Computed values

BiSnIn$_{2}$Au [P3m1], +3% biaxial strain in the (0001) plane by r2SCAN+rVV10 → density of states within about 0.2 eV of the Fermi energy 0.431 states/eV per atom
AsSe$_{2}$ [R-3m], on the lattice of SbSe2 by r2SCAN+D3(BJ) → density of states within about 0.2 eV of the Fermi energy 0.704 states/eV per atom
ordered TiP$_{0.5}$Sb$_{0.5}$ [P6$_{3}$/mmc], +2% uniaxial strain along [11-20] by GGA-PBEsol → density of states within about 0.2 eV of the Fermi energy 0.354 states/eV per atom, ΔE vs. the undeformed cell 2.768 meV atom⁻¹, uniaxial stress (tension positive) 2.850 GPa
PtFePdNi [P2/m] by TM → density of states within about 0.2 eV of the Fermi energy 0.852 states/eV per atom, Fermi-surface average of v$_{F}$ 3.403 10⁵ m/s, spin polarization near E$_{F}$ -60.80 %, maximum local spin moment 3.087 μB
AlNi$_{5}$Se$_{2}$ [I4/mmm] by HSE06+D3(BJ) → density of states within about 0.2 eV of the Fermi energy 0.253 states/eV per atom
CuLi$_{7}$ [Pmmm] by MS2 → density of states within about 0.2 eV of the Fermi energy 0.397 states/eV per atom
CoIr$_{5}$Ta$_{2}$ [Amm2], +1% biaxial strain in the (001) plane by rSCAN → density of states within about 0.2 eV of the Fermi energy 0.450 states/eV per atom
SnCuAg$_{2}$ [Fm-3m] by r²SCAN → density of states within about 0.2 eV of the Fermi energy 0.221 states/eV per atom, Fermi-surface average of v$_{F}$ 12.06 10⁵ m/s